Calculated properties

Formula & Symmetry & System & Theory & Remark & Result \\
\hline
GaRh4Ir2Mo & P4/mmm & - & r2SCAN & - & formation enthalpy -0.31 eV per atom \\
Cu3Ag(110) slab & P4/mmm & 9.5 Å film & PBEsol & doubtful & vacuum work function 4.58 eV \\
HgCd4Te2Se3 & Cm & - & PBEsol & - & lattice constant c 18.27 angstrom; calculated density 6.170 g/cm^3; mean nearest-neighbour distance 2.675 angstrom; average bond length from Te to its 4 closest atoms 2.784 angstrom \\
HZO (HfZrO4) & I4_1md & neutral Vac_Hf defect, 48-atom cell & r2SCAN & - & total spin moment m_s of the cell 4 μB; maximum site-projected spin moment 0.786 μB \\
In3SnBi & P-1 & Sb substituting for Sn, 1 in 6 & r2SCAN+rVV10 & - & D(E) averaged from about 0.4 eV below to about 0.4 eV above E_F 0.357 states/eV per atom \\
Ni4IrCa2Sb3 & C222 & Ag_Ni defect (site 3 of 3), 1 in 12 & SCAN+rVV10 & - & D(E) averaged from about 0.4 eV below to about 0.4 eV above E_F 0.747 states/eV per atom \\
AlNaSe2 & C2/m & - & PET-MAD-S 1.6 (machine-learned potential) & - & formation enthalpy -1.21 eV per atom \\
In3AuZr4(110) slab & P4/mmm & 4.4 Å film & HSE06 & - & vacuum work function 3.99 eV \\
Al5CoNb & P4/mmm & - & HSE06 & - & D(E) averaged from about 0.4 eV below to about 0.4 eV above E_F 0.351 states/eV per atom \\
Ga2TaTi3N2 & P3m1 & Cd_Ga defect (next to 6 Ga and 6 Ti), 1 in 8 & HSE06 & - & substitution energy 1.14 eV \\
lanthanum(III) tungstate (La2W3O12) & C2/c & Cr_W defect (4-fold site), 1 in 6 & HSE06 & - & calculated largest gap near E_F 4.359 eV; calculated gap between the highest occupied and lowest unoccupied levels 4.359 eV \\
GaZnCu2Y4 & R-3m & Sn_Ga defect, 1 in 4 & PBEsol & - & D(E) averaged from about 0.4 eV below to about 0.4 eV above E_F 0.852 states/eV per atom \\
Cd2Mg2S3Se & Cm & neutral Vac_Mg defect (next to 4 S), 32-atom cell, from the pure elements & PBEsol & doubtful & formation energy E_f 5.75 eV \\
Co2PdNi2 & R3m & - & vdW-DF2 & - & D(E) averaged from about 0.4 eV below to about 0.4 eV above E_F 1.257 states/eV per atom; DOS spin polarization near E_F -63.13 %; maximum site-projected spin moment 1.691 μB \\
IrPbKH6 & P3m1 & - & HSE06 & - & calculated largest gap near E_F 2.760 eV; calculated gap between the highest occupied and lowest unoccupied levels 2.760 eV \\
Ru4Zr5Hf & P4/mmm & - & LDA (VWN) & - & D(E) averaged from about 0.4 eV below to about 0.4 eV above E_F 0.633 states/eV per atom \\